Simulation summary

Within rev-vdW-DF2, Sn3Ge2C [P3m1] (-1.2% biaxial strain in the (0001) plane) is found to have a relative change in the (0001) interplanar spacing of 0.293 %.